DFT results

| formula | space group | system | functional | remark | result |
|---|---|---|---|---|---|
| Pd3NiGe2Si2 | Pm | -1.5% uniaxial strain along [100] | DFT (PBE) | - | electronic density of states near the Fermi level (within about 0.2 eV) 0.322 states/eV per atom; elastic strain energy 1.817 meV per atom; axial stress under uniaxial loading (tensile positive) -2.405 GPa |
| Cu3Ru | P4/mmm | - | LAK | - | electronic density of states near the Fermi level (within about 0.2 eV) 0.751 states/eV per atom; mean magnitude of the group velocity on the Fermi surface 4.421 10⁵ m/s |
| NbSeTe | P6_3mc | - | TPSS | - | electronic density of states near the Fermi level (within about 0.2 eV) 0.999 states/eV per atom |
| purple gold (AuAl2) | - | - | PW91+SOC | - | electronic density of states near the Fermi level (within about 0.2 eV) 0.299 states/eV per atom; mean magnitude of the group velocity on the Fermi surface 10.19 10⁵ m/s |
| C3Ta2V | P-3m1 | -2.4% strain applied along the [0001] axis | DFT (PBEsol) | - | electronic density of states near the Fermi level (within about 0.2 eV) 0.411 states/eV per atom |
| Cu3Pt2 | R-3m | - | optB88-vdW | - | electronic density of states near the Fermi level (within about 0.2 eV) 0.475 states/eV per atom |
| Ag3Au3Sn2 | Amm2 | -1.2% isotropic strain within the (001) plane | DFT (PBE) | doubtful | electronic density of states near the Fermi level (within about 0.2 eV) 0.306 states/eV per atom; elastic strain energy 1.902 meV per atom |
| AlCu | P4/mmm | at the lattice parameters of CuNi | r2SCAN meta-GGA | - | electronic density of states near the Fermi level (within about 0.2 eV) 0.300 states/eV per atom |
| hexagonal NiSe | P63/mmc | - | DFT (PBEsol) | - | electronic density of states near the Fermi level (within about 0.2 eV) 0.636 states/eV per atom; mean magnitude of the group velocity on the Fermi surface 4.205 10⁵ m/s |
| bcc vanadium metal | - | - | r2SCAN meta-GGA | - | electronic density of states near the Fermi level (within about 0.2 eV) 1.659 states/eV per atom; mean magnitude of the group velocity on the Fermi surface 4.138 10⁵ m/s |
| Au2O4SnSr | P-3m1 | +3.6% isotropic strain within the (10-10) plane | DFT-LDA | doubtful: the average over energy may be far from the value at the Fermi level itself, and can even change the other way | electronic density of states near the Fermi level (within about 0.2 eV) 0.693 states/eV per atom |
| Si4Ti3V | Pmmm | - | DFT (PBE) | - | electronic density of states near the Fermi level (within about 0.2 eV) 0.643 states/eV per atom |
| Hf2N5Ti3 | R-3m | +0.8% strain applied along the [0001] axis | DFT (PBE) | - | electronic density of states near the Fermi level (within about 0.2 eV) 0.376 states/eV per atom |
| Zr5C2N3 | R-3m | -2.4% biaxial strain in the (0001) plane | DFT-LDA | - | electronic density of states near the Fermi level (within about 0.2 eV) 0.255 states/eV per atom |
| Se2TaTe2W | P-6m2 | - | DFT-LDA | - | electronic density of states near the Fermi level (within about 0.2 eV) 0.547 states/eV per atom |
| C3Hf2NZr2 | R3m | +1% strain applied along the [0001] axis | DFT (PBEsol) | - | electronic density of states near the Fermi level (within about 0.2 eV) 0.165 states/eV per atom; elastic strain energy 1.570 meV per atom; axial stress under uniaxial loading (tensile positive) 4.258 GPa |